{"formula": "monoclinic wolframite-type copper tungstate(010)", "case": "film 5.5 angstroms in thickness", "xc": "DFT (r2SCAN)", "remark": "not the ground state", "valence band maximum below the vacuum level [eV]": 7.05}
{"formula": "ordered HgS0.5Te0.5(110)", "sg": "No. 122", "case": "film 8.8 angstroms in thickness", "xc": "mBEEF", "valence band maximum below the vacuum level [eV]": 5.58}